Ge3ZnS4 (R-3m) was studied in DFT (PBEsol), where its C44 equals 28.69 GPa, its Poisson's ratio (Voigt–Reuss–Hill average) equals 0.319, its longitudinal sound speed in the polycrystalline material equals 5.057 km s⁻¹, its transverse elastic wave velocity in the polycrystal equals 2.606 km s⁻¹ and its elastic Debye temperature θD equals 330.1 K.